{"formula": "RuO(CH2CHCHCH2)* → RuO* + CH2CHCHCH2* on Ru(10-11)", "xc": "harmonic transition-state theory on RPBE//rev-vdW-DF2", "log10 of the forward rate constant in s⁻¹ at 200 °C": 1.3, "log10 of the forward rate constant in s⁻¹ at 300 °C": 3.3, "log10 of the forward rate constant in s⁻¹ at 400 °C": 4.7, "log10(k_rev/s⁻¹) at 300 °C, per site at unit coverages": 4.0}
{"formula": "the reaction CF3CO* → CF3* + CO* on Rh(111) precovered with 4.0 N per nm²", "case": "1.01 nm² cell", "xc": "harmonic transition-state theory on RPBE//rev-vdW-DF2", "log10 of the forward rate constant in s⁻¹ at 200 °C": -1.7, "log10 of the forward rate constant in s⁻¹ at 300 °C": 1.0, "log10 of the forward rate constant in s⁻¹ at 400 °C": 2.9, "log10(k_rev/s⁻¹) at 300 °C, per site at unit coverages": -8.4}
{"formula": "the reaction MoF2* + H* → MoF* + HF* on Mo(111)", "xc": "harmonic transition-state theory on r²SCAN+rVV10//rev-vdW-DF2", "remark": "the same calculation in rev-vdW-DF2 missed its lab check on barriers", "log10 of the forward rate constant in site⁻¹ s⁻¹ at 200 °C and unit coverages": -6.4, "log10 of the forward rate constant in site⁻¹ s⁻¹ at 300 °C and unit coverages": -2.9, "log10 of the forward rate constant in site⁻¹ s⁻¹ at 400 °C and unit coverages": -0.5, "log10(k_rev/s⁻¹) at 300 °C, per site at unit coverages": 12.6}
{"formula": "dissociation of adsorbed EtCp into cyclo[C(CHCH3)CHCHCHCH]* and H* on the Ir(111) surface", "xc": "harmonic transition-state theory on RPBE//rev-vdW-DF2", "log10 of the forward rate constant in s⁻¹ at 200 °C": 8.1, "log10 of the forward rate constant in s⁻¹ at 300 °C": 9.0, "log10 of the forward rate constant in s⁻¹ at 400 °C": 9.7, "log10(k_rev/s⁻¹) at 300 °C, per site at unit coverages": 5.1}